First-principles data

Tl3NbO4 (No. 44) was studied in PBEsol, where its bulk elastic modulus equals 21 GPa.
Within r²SCAN, K2Na2Cu4Te3Se (No. 8) is found to have a cell volume per atom of 25.1 Å^3/atom.
Within HISS, BaMn2Bi2 (No. 139) (P = 1 GPa) is found to have a total magnetic moment per atom of 0.00 Bohr magnetons per atom.
baddeleyite-type HfO2 (under biaxial strain of +1% in the (010) plane) was studied in r²SCAN, where its lowest ω_opt(Γ) (< 0 if imaginary) equals 106.7 1/cm, its κl,avg (300 K) equals 11.15 W/(m K) and its average κL at 300 K (isotopically pure) equals 11.18 W/(m K). In experiments on unstrained HfO2 (monoclinic, P21/c), the thermal conductivity is 1.14 W/(m K).